According to the study of a defect (r2SCAN+rVV10, against HSE06's band edges), a substitutional vanadium impurity at the Se site in Au2(SeO3)2(SeO4) (space group No. 36) has a ΔH_f of the defect at E_F = E_VBM + E_g/2 in its most favorable growth limit of 1.45 eV. According to G0W0 from r2SCAN, Li2O (space group Fm-3m) (atoms: as cut) has a calculated G0W0 band gap of 8.20 eV. In the lab, it shows a band gap of 8.0 eV (single crystal). According to r2SCAN+rVV10, KNi2In9 (space group No. 191) has an elongation ratio of the Wulff shape of 1, an equilibrium morphology flatness of 1.049, a fraction of the Wulff shape covered by the predominant {hkl} family of 44 %, a weighted surface energy of the Wulff shape of 0.71 J m-2, a formation energy of a 5 nm nanoparticle of -0.063 eV/atom and a sphericity of the Wulff shape of 0.96. At the r2SCAN level, Au3Bi5Sb (space group No. 157) shows a net magnetization of 0.0 μ_B/atom.